Computed values

Q: What does PET-MAD-S 1.6 (machine-learned potential) give for hexagonal Ag2O (P-3m1) (+4.5% biaxial strain in the (0001) plane, other dimensions held)?
A: The lowest optical phonon at the zone centre (negative if imaginary) is 99.52 cm⁻¹.

Task: estimate the PBEsol result for ordered AlSb0.25As0.75 (No. 215).
Answer: lowest optical phonon at the zone centre (negative if imaginary) 78.06 cm⁻¹ and birefringence (extraordinary less ordinary index) 0.000

Q: What does PBEsol give for CdZnSe2 (P63mc)?
A: The lowest optical phonon at the zone centre (negative if imaginary) is 29.72 cm⁻¹.

Q: What does SevenNet-l3i5 (machine-learned potential) give for MoP (No. 187) ((0001) biaxial strain, ε = +2.4%)?
A: The lowest optical phonon at the zone centre (negative if imaginary) is 311.9 cm⁻¹.

Q: What does PET-OMat-S (machine-learned potential) give for MnFe2Ni9 (No. 65)?
A: The lowest optical phonon at the zone centre (negative if imaginary) is 106.0 cm⁻¹.

Task: estimate the PET-MAD-S 1.6+D3(BJ) (machine-learned potential) result for Rb5PBr2 (No. 123).
Answer: lowest optical phonon at the zone centre (negative if imaginary) -32.88 cm⁻¹

Task: estimate the revPBE result for NiRu (No. 123) (cell parameters taken from NiCu).
Answer: lowest optical phonon at the zone centre (negative if imaginary) 203.5 cm⁻¹

Task: estimate the SevenNet-0 (machine-learned potential) result for Cd7SSe2Te4 (No. 8).
Answer: lowest optical phonon at the zone centre (negative if imaginary) 21.26 cm⁻¹

Task: estimate the PBEsol result for CuPt-ordered In0.5Ga0.5Sb (No. 160).
Answer: lowest optical phonon at the zone centre (negative if imaginary) 35.00 cm⁻¹

Task: estimate the PET-OMat-S (machine-learned potential) result for InB6Sb7 (R3m).
Answer: lowest optical phonon at the zone centre (negative if imaginary) 22.51 cm⁻¹

Task: estimate the PBEsol result for α-PbO2-type TiO2.
Answer: lowest optical phonon at the zone centre (negative if imaginary) 145.2 cm⁻¹

Q: What does vdW-DF-cx give for wurtzite GaP (No. 186) ((10-10) biaxial strain, ε = +2%)?
A: The lowest optical phonon at the zone centre (negative if imaginary) is 73.22 cm⁻¹.

Q: What does PBE give for scheelite LaNbO4 ((001) biaxial strain, ε = +1.5%)?
A: The lowest optical phonon at the zone centre (negative if imaginary) is 99.09 cm⁻¹.

Q: What does PBE+D3 give for AgInSTe (No. 24)?
A: The lowest optical phonon at the zone centre (negative if imaginary) is 13.48 cm⁻¹.

Task: estimate the PET-OMat-S (machine-learned potential) result for La2FeAlO6 (R-3).
Answer: lowest optical phonon at the zone centre (negative if imaginary) 42.78 cm⁻¹

Task: estimate the PET-OMat-S (machine-learned potential) result for a sheet of SnSc2Te4.
Answer: lowest optical phonon at the zone centre (negative if imaginary) 33.42 cm⁻¹

Task: estimate the Tersoff (force field) result for C2Si (No. 156) ((0001) biaxial strain, ε = -1.2%).
Answer: lowest optical phonon at the zone centre (negative if imaginary) 279.8 cm⁻¹

Task: estimate the PBEsol result for vacancy-ordered double perovskite Cs2SnBr6 (No. 225).
Answer: lowest optical phonon at the zone centre (negative if imaginary) 30.24 cm⁻¹ and birefringence (extraordinary less ordinary index) 0.000

Task: estimate the LDA result for Y2BiO2 (I4/mmm) (+0.75% biaxial strain in the (001) plane).
Answer: lowest optical phonon at the zone centre (negative if imaginary) 62.25 cm⁻¹

Q: What does r²SCAN give for AlB2-type HfB2 (+3% strain along [0001], no Poisson relaxation)?
A: The lowest optical phonon at the zone centre (negative if imaginary) is 420.2 cm⁻¹.

Task: estimate the PET-OMat-S (machine-learned potential) result for Pt2GeNi (No. 31).
Answer: lowest optical phonon at the zone centre (negative if imaginary) 59.64 cm⁻¹

Q: What does PBE give for orthorhombic FeS2 (uniaxially strained by +0.8% along [001])?
A: The lowest optical phonon at the zone centre (negative if imaginary) is 215.8 cm⁻¹.

Task: estimate the PET-OMAD-S (machine-learned potential) result for InGaAlP3 (No. 156).
Answer: lowest optical phonon at the zone centre (negative if imaginary) 37.55 cm⁻¹

Task: estimate the PET-OMat-S (machine-learned potential) result for a sheet of ordered W0.5Mo0.5S2.
Answer: lowest optical phonon at the zone centre (negative if imaginary) 142.4 cm⁻¹

Q: What does MACE-MPA-0 (machine-learned potential) give for Pb2SnTiO6 (Pmm2)?
A: The lowest optical phonon at the zone centre (negative if imaginary) is -40.91 cm⁻¹.

Q: What does PBEsol give for MgGeN2 (No. 156) ([1-100]–[0001] shear strain: +2.25%)?
A: The lowest optical phonon at the zone centre (negative if imaginary) is 152.7 cm⁻¹.

Task: estimate the PBE result for α-GeTe (+2.4% strain along [0001], no Poisson relaxation).
Answer: lowest optical phonon at the zone centre (negative if imaginary) 123.0 cm⁻¹

Task: estimate the PET-OMat-S (machine-learned potential) result for ordered Sn0.375Si0.625 (No. 156).
Answer: lowest optical phonon at the zone centre (negative if imaginary) 35.05 cm⁻¹

Q: What does PBE give for CsNaTe (No. 129) (cell parameters taken from CsNaSe)?
A: The lowest optical phonon at the zone centre (negative if imaginary) is 47.42 cm⁻¹, the mean electronic relative permittivity is 4.614, the long-wavelength refractive index (mean over directions) is 2.148 and the birefringence (extraordinary less ordinary index) is -0.022.

Task: estimate the PBEsol result for Mg5ZnO6 (No. 157) (external pressure of 5 GPa).
Answer: lowest optical phonon at the zone centre (negative if imaginary) 157.5 cm⁻¹, mean electronic relative permittivity 3.182, long-wavelength refractive index (mean over directions) 1.784 and birefringence (extraordinary less ordinary index) 0.032

Q: What does MACE-MPA-0 (machine-learned potential) give for ScHfCu2 (No. 123) (uniaxially strained by -0.5% along [100])?
A: The lowest optical phonon at the zone centre (negative if imaginary) is 94.58 cm⁻¹.

Q: What does PBE give for InAlSb2 (P-4m2) (-2.25% biaxial strain in the (001) plane, other dimensions held) (remark: doubtful)?
A: The lowest optical phonon at the zone centre (negative if imaginary) is 42.12 cm⁻¹.